Simulation summary

Task: estimate the MACE-MPA-0 (machine-learned potential) result for Ag2HgSiO4 (Pmn21).
Answer: ΔEf -1.23 eV/atom

Task: estimate the MACE-MPA-0 (machine-learned potential) result for Mo₅VGe₂ (P4̄m2, tetragonal).
Answer: ΔEf -0.20 eV/atom

Task: estimate the PBEsol result for AuNiMg₂ (Fm3̄m, cubic).
Answer: ΔEf -0.34 eV/atom

Task: estimate the SCAN+rVV10 result for Pt₂HfS₆ (C2/m, monoclinic).
Answer: ΔEf -0.95 eV/atom

When PbWO4 (I41/a) is measured, the formation enthalpy is -1121 kJ/mol (298 K).
Q: What does MS-B86bl give for PbWO4 (Cmcm)?
A: The ΔEf is -1.64 eV/atom.

Q: What does PET-OMat-S (machine-learned potential) give for HgCu₂SiSTeSe₂ (Cm, monoclinic)?
A: The ΔEf is -0.26 eV/atom.

Task: estimate the PBEsol result for NiScMg (Cmcm, orthorhombic).
Answer: ΔEf -0.25 eV/atom

Task: estimate the MS0 result for Al₆RhRu₅ (P4/mmm, tetragonal) (remark: doubtful: it includes the strain energy of another functional's geometry).
Answer: ΔEf -0.85 eV/atom

Q: What does HSE06 give for Zn₅Fe (R32, rhombohedral) (remark: not the ground state)?
A: The ΔEf is 0.04 eV/atom.

Q: What does HSE06 give for ordered MgSe₀.₅Te₀.₅ (R3m, rhombohedral) (remark: doubtful: it includes the strain energy of another functional's geometry)?
A: The ΔEf is -1.20 eV/atom.

Task: estimate the PBEsol+D3(BJ) result for Al₄PN₂Sb (P4̄m2, tetragonal).
Answer: ΔEf -0.57 eV/atom

Task: estimate the rVV10 result for YK₂O₆I (Fm3̄m, cubic).
Answer: ΔEf -1.91 eV/atom

Q: What does WC give for LiGaS2 (I-42d)?
A: The ΔEf is -1.03 eV/atom.

Task: estimate the r2SCAN result for AlInHgTe₄ (I4̄, tetragonal).
Answer: ΔEf -0.45 eV/atom

Q: What does PET-MAD-S 1.6 (machine-learned potential) give for In₄ScLu₃ (I4/mmm, tetragonal)?
A: The ΔEf is -0.51 eV/atom.

In experiments on AlAu (phase not stated), the formation enthalpy is -18.5 kcal/mol (298 K).
Task: estimate the vdW-DF-C09 result for AlAu (Pnma, orthorhombic) (remark: doubtful: it relaxed to a cell whose proportions differ from the given one's by over 8%).
Answer: ΔEf -0.39 eV/atom